Br6CaNpRb in P-31c, #163 | r2SCAN+rVV10 | energy of formation -2.05 eV per atom
Pd3Be in Cmcm | r2SCAN meta-GGA | energy of formation -0.38 eV per atom
Na4Ba3As4 in Immm | r2SCAN+rVV10 | energy of formation -0.98 eV per atom
SrCaS6 in C2 | r2SCAN meta-GGA | energy of formation -1.17 eV per atom
N4PuSr2Zr in P2/m, #10 | r2SCAN meta-GGA | energy of formation -1.43 eV per atom
AuNb2Ta6 in C2/m, #12 | r2SCAN meta-GGA | energy of formation -0.02 eV per atom
Li4Y3NpTe8 in R-3m | r2SCAN+rVV10 | energy of formation -1.47 eV per atom
Au4Cu3Zn in I4/mmm, #139 | r2SCAN meta-GGA | energy of formation -0.10 eV per atom
K4O12PaPu3 in I4/mmm, #139 | r2SCAN meta-GGA | energy of formation -2.91 eV per atom
In3Zr in Pm-3m, #221 | r2SCAN meta-GGA | energy of formation -0.28 eV per atom
B7INi3O13 in F-43c, #219 | r2SCAN+U | energy of formation -2.25 eV per atom
Ba3NaO6Rh in R-3c, #167 | r2SCAN meta-GGA | energy of formation -2.20 eV per atom
Au5InZn4 in P4/mmm, #123 | r2SCAN meta-GGA | energy of formation -0.20 eV per atom
O4PtSr2 in Cmce, #64 | r2SCAN meta-GGA | energy of formation -2.10 eV per atom
CuSe4Zr2 in Fd-3m, #227 | r2SCAN meta-GGA | energy of formation -1.30 eV per atom
Au3PtY4 in Pmm2, #25 | r2SCAN meta-GGA | energy of formation -1.06 eV per atom
Sr2RhIr2 in Immm | r2SCAN meta-GGA | energy of formation -0.33 eV per atom
Al2LaRh2 in P4/nmm, #129 | r2SCAN meta-GGA | energy of formation -0.94 eV per atom
Cs2F5Pb in Immm, #71 | r2SCAN meta-GGA | energy of formation -2.63 eV per atom
Au3Ca4 in R-3m, #166 | r2SCAN meta-GGA | energy of formation -0.72 eV per atom
O3RaSi in P212121, #19 | r2SCAN meta-GGA | energy of formation -3.17 eV per atom
Ta2WTe4Se2 in P3m1 | r2SCAN+rVV10 | energy of formation -0.39 eV per atom
Na5NbP4Yb in Cc, #9 | r2SCAN meta-GGA | energy of formation -0.79 eV per atom
Mn2Pd2Au5 in Cc | r2SCAN meta-GGA | energy of formation -0.28 eV per atom